β-TeO3(01-12) on a hexagonal ZnO(10-10) substrate by r²SCAN+rVV10 → interface separation energy 1.58 J/m², shortest nearest-neighbour distance across the interface 1.88 angstrom, potential step due to the interface dipole 2.33 eV